Simulation summary

| Compound | Symmetry | Method | Remark | Total magnetic moment per atom [μB per atom] |
|---|---|---|---|---|
| Ca7Sc2O10 | P-1 | r2SCAN | - | 0.0 |
| YPa3N4 | P4/nmm | PBEsol | - | 0.0 |
| Lu6Os6Ga16Si | Fm-3m, No. 225 | r2SCAN | - | 0.0 |
| RbYHf2O6 | P2_1/c, No. 14 | r2SCAN+rVV10 | - | 0.0 |
| Ni3CuN | Pm-3m | r2SCAN | - | 0.2 |
| CoPd9 | P4/mmm | r2SCAN | - | 0.5 |
| NiAl2Se | R-3m | r2SCAN | - | 0.0 |
| MoO3 | C2/c, No. 15 | LDA | - | 0.0 |
| Sr4GeSi3O8(OH)8 | C2, No. 5 | r2SCAN | - | 0.0 |
| PtTe | P-3m1 | r2SCAN+D4 | - | 0.0 |
| Ta3Nb2O11ClF | P1, No. 1 | r2SCAN+D4 | - | 0.0 |
| ZrBe2 | I41/amd | r2SCAN | - | 0.0 |
| Al4GeP3 | P-4m2, No. 115 | PBEsol | - | 0.0 |
| CaCu2TiO4 | P2/c, No. 13 | HSE06 | - | 0.0 |
| Zr2N2Po | P21/m | r2SCAN+rVV10 | - | 0.0 |
| Li2PuGe2 | I4/mmm, No. 139 | r2SCAN | - | 0.0 |
| K2Sc6Se6S3 | P2/m, No. 10 | r2SCAN | - | 0.0 |
| BaSr3Mn2Ti2O12 | P-4m2, No. 115 | r2SCAN | - | 0.0 |
| CaIrGe3 | Pm-3n | r2SCAN | - | 0.0 |
| NiCu4Be4Tl | P4/nmm, No. 129 | r2SCAN | the magnetic order is undecided | 0.0 |
| VFeRuAl | P4/nmm, No. 129 | r2SCAN | the magnetic order is undecided | 0.0 |
| Pt3Ag5Ga | P-3m1, No. 164 | r2SCAN | - | 0.0 |
| Zn6In5GaAs6Te6 | Pm, No. 6 | r2SCAN+rVV10 | - | 0.0 |
| SrSnTe2 | P4/mmm, No. 123 | r2SCAN | - | 0.0 |
| CsAsO3 | Pbcm, No. 57 | r2SCAN+rVV10 | - | 0.0 |
| orthorhombic CaTa2O6 | - | r2SCAN | - | 0.0 |
| SrLaCrO4 | I4mm, No. 107 | r2SCAN+U | - | 0.0 |
| NaSr3SiS3 | P-1, No. 2 | r2SCAN | - | 0.0 |
| TiVCoHg | P4/nmm, No. 129 | r2SCAN | - | 0.4 |
| K3TiS3 | Cmce | r2SCAN | - | 0.0 |
| LiFeO2 | Fd-3m | r2SCAN+U | - | 1.2 |
| LiNb6O12 | P-1, No. 2 | r2SCAN | the magnetic order is undecided | 0.0 |